{"formula": "AlB2-type Ga2Ba", "xc": "DFT (PBEsol)", "resistivity from phonons at 300 K (in the basal plane) [μΩ cm]": 94.94, "resistivity from phonons at 300 K (along c) [μΩ cm]": 219.7, "electron-phonon coupling constant λ": 0.683, "electrons' mean free path at 300 K [nm]": 2.743}
{"formula": "Ca2SrBaSb2O", "sg": "No. 107", "xc": "BLYP", "remark": "without LO-TO splitting", "highest zone-center phonon [cm-1]": 292}
{"formula": "CaMg2P2", "sg": "P-3m1", "case": "-3.6% uniaxial strain along [0001]", "xc": "PBEsol+D3(BJ)", "energy relative to the unstrained cell [meV/atom]": 7.868, "uniaxial stress, positive in tension [GPa]": -3.286}
{"formula": "RbAuSeS", "sg": "Pmc21", "xc": "DFT (PBEsol)", "mean electronic relative permittivity": 7.006, "long-wavelength refractive index (mean over directions)": 2.647}
{"formula": "La2Ag2SiSn", "sg": "No. 156", "xc": "DFT (PBEsol)", "lowest optical phonon at the zone centre (negative if imaginary) [cm⁻¹]": 69.69}
{"formula": "V3TaP2", "sg": "No. 107", "xc": "hybrid DFT (HSE06)", "bulk modulus [GPa]": 236}
{"formula": "YLaLiC3O9F", "sg": "No. 156", "xc": "DFT (PBEsol)", "mean electronic relative permittivity": 3.245, "long-wavelength refractive index (mean over directions)": 1.801, "birefringence (extraordinary less ordinary index)": -0.198}
{"formula": "AuKF6", "sg": "No. 166", "xc": "DFT (PBEsol)", "remark": "doubtful: two programs disagree under PBEsol", "birefringence (extraordinary less ordinary index)": 0.057}